gas-phase dissociation SiCl3(NEt2) → SiCl2(NEt2) + Cl
functional: PBE0-D3(BJ)//ωB97X-D3(BJ)
remark: not checked against measurements
bond strength (BDE, 0 K): 4.62 eV

ZnCl(OAc) → Zn(OAc) + Cl (gas phase)
functional: ωB97M-V//ωB97X-D3(BJ)
remark: not checked against measurements
bond strength (BDE, 0 K): 4.46 eV

gas-phase dissociation acnac → CH3NCCHC(O)CH3 + CH3, parent molecule: the neutral radical of the 4-methylamino-3-penten-2-onato ligand
functional: ωB97M-V//ωB97X-D3(BJ)
remark: not checked against measurements
bond strength (BDE, 0 K): 1.61 eV

the gas-phase dissociation ZnHPh → ZnH + Ph
functional: r²SCAN-D4//ωB97X-D3(BJ)
remark: not checked against measurements
bond strength (BDE, 0 K): 3.26 eV

GeCl$_3$ → GeCl$_2$ + Cl (gas phase)
functional: B2GP-PLYP-D3(BJ)//ωB97X-D3(BJ)
remark: not checked against measurements
bond strength (BDE, 0 K): 1.91 eV

reaction PbF(g) → Pb(g) + F(g)
functional: CCSD(T)//ωB97X-D3(BJ)
remark: not checked against measurements; an atom's spin-orbit lowering may be too small
bond strength (BDE, 0 K): 4.11 eV

BF(NH$_3$) → BF + NH$_3$ (gas phase)
functional: B2GP-PLYP-D3(BJ)//ωB97X-D3(BJ)
remark: not checked against measurements
bond strength (BDE, 0 K): 0.04 eV

YFCl$_2$ → YFCl + Cl (gas phase)
functional: ωB97M-V//ωB97X-D3(BJ)
remark: not checked against measurements
bond strength (BDE, 0 K): 5.34 eV

the gas-phase dissociation SiH(OH)2 → Si(OH)2 + H
functional: B2GP-PLYP-D3(BJ)//ωB97X-D3(BJ)
remark: not checked against measurements
bond strength (BDE, 0 K): 1.71 eV

GeF$_4$(OH$_2$) → GeF$_4$ + H$_2$O (gas phase)
functional: PBE0-D3(BJ)//ωB97X-D3(BJ)
remark: not checked against measurements
bond strength (BDE, 0 K): 0.28 eV

gas-phase dissociation Rh(iPr-amd)(CO) → Rh(iPr-amd) + CO, iPr-amd: N,N'-diisopropylacetamidinato
functional: ωB97M-V//ωB97X-D3(BJ)
remark: not checked against measurements; far from the other functionals; a ground state's spin is unsure; spin-contaminated
bond strength (BDE, 0 K): 2.14 eV

CuBr$_2$ → CuBr + Br (gas phase)
functional: PBE0-D3(BJ)//ωB97X-D3(BJ)
remark: not checked against measurements; the double hybrid and the other functionals disagree
bond strength (BDE, 0 K): 2.32 eV

InF$_2$ → InF + F (gas phase)
functional: r²SCAN-D4//ωB97X-D3(BJ)
remark: not checked against measurements
bond strength (BDE, 0 K): 2.76 eV

RuO$_2$I → RuOI + O (gas phase)
functional: ωB97M-V//ωB97X-D3(BJ)
remark: not checked against measurements; unsure, as CCSD(T) disagrees; a ground state's spin is unsure
bond strength (BDE, 0 K): 4.65 eV

PO$_2$ → PO + O (gas phase)
functional: ωB97M-V//ωB97X-D3(BJ)
remark: not checked against measurements
bond strength (BDE, 0 K): 5.11 eV

gas-phase dissociation SbH(NHMe)2 → Sb(NHMe)2 + H
functional: B2GP-PLYP-D3(BJ)//ωB97X-D3(BJ)
remark: not checked against measurements
bond strength (BDE, 0 K): 2.66 eV

the gas-phase dissociation AgCl(CO) → Ag(CO) + Cl
functional: PBE0-D3(BJ)//ωB97X-D3(BJ)
remark: not checked against measurements
bond strength (BDE, 0 K): 4.18 eV

gas-phase dissociation AuMe2(PMe3) → AuMe(PMe3) + CH3
functional: ωB97M-V//ωB97X-D3(BJ)
remark: not checked against measurements
bond strength (BDE, 0 K): 0.21 eV

the gas-phase dissociation CuFCl → CuCl + F
functional: PBE0-D3(BJ)//ωB97X-D3(BJ)
remark: not checked against measurements
bond strength (BDE, 0 K): 3.34 eV

the gas-phase dissociation Al(allyl)3 → Al(allyl)2 + allyl
functional: B2GP-PLYP-D3(BJ)//ωB97X-D3(BJ)
remark: not checked against measurements
bond strength (BDE, 0 K): 2.75 eV

the gas-phase dissociation [TaF5]2 → TaF5 + TaF5
functional: r²SCAN-D4//ωB97X-D3(BJ)
remark: not checked against measurements
bond strength (BDE, 0 K): 1.13 eV

TaFCl$_2$ → TaFCl + Cl (gas phase)
functional: ωB97M-V//ωB97X-D3(BJ)
remark: not checked against measurements; a ground state's spin is unsure; spin-contaminated
bond strength (BDE, 0 K): 5.03 eV

gas-phase dissociation Fe(CO)4(SMe2) → Fe(CO)4 + Me2S
functional: PBE0-D3(BJ)//ωB97X-D3(BJ)
remark: not checked against measurements; the double hybrid and the other functionals disagree; a ground state's spin is unsure
bond strength (BDE, 0 K): 1.18 eV

the gas-phase dissociation Htfac → CH3C(O)CHC(CF2)OH + F, parent molecule: trifluoroacetylacetone (enol)
functional: PBE0-D3(BJ)//ωB97X-D3(BJ)
remark: not checked against measurements
bond strength (BDE, 0 K): 4.69 eV

gas-phase dissociation CH2NMe2 → MeN=CH2 + CH3, parent molecule: dimethylaminomethyl radical
functional: PBE0-D3(BJ)//ωB97X-D3(BJ)
remark: not checked against measurements
bond strength (BDE, 0 K): 1.00 eV

H atom loss from gas-phase CH$_3$CF=CH$_2$ to form CH$_3$CFCH, parent molecule: 2-fluoropropene
functional: ωB97M-V//ωB97X-D3(BJ)
remark: not checked against measurements
bond strength (BDE, 0 K): 4.92 eV

the gas-phase dissociation YHCl2 → YCl2 + H
functional: r²SCAN-D4//ωB97X-D3(BJ)
remark: not checked against measurements
bond strength (BDE, 0 K): 2.93 eV

gas-phase dissociation Ga(allyl)3 → Ga(allyl)2 + allyl
functional: B2GP-PLYP-D3(BJ)//ωB97X-D3(BJ)
remark: not checked against measurements
bond strength (BDE, 0 K): 2.48 eV

MoO$_2$(OH) → MoO$_2$ + OH (gas phase)
functional: PBE0-D3(BJ)//ωB97X-D3(BJ)
remark: not checked against measurements
bond strength (BDE, 0 K): 4.76 eV

gas-phase dissociation SeH(OiPr) → Se(OiPr) + H
functional: PBE0-D3(BJ)//ωB97X-D3(BJ)
remark: not checked against measurements
bond strength (BDE, 0 K): 2.84 eV

the gas-phase dissociation RhBr3 → RhBr2 + Br
functional: ωB97M-V//ωB97X-D3(BJ)
remark: not checked against measurements; a ground state's spin is unsure
bond strength (BDE, 0 K): 1.57 eV

WH$_2$F$_4$ → WH$_2$F$_3$ + F (gas phase)
functional: r²SCAN-D4//ωB97X-D3(BJ)
remark: not checked against measurements
bond strength (BDE, 0 K): 5.12 eV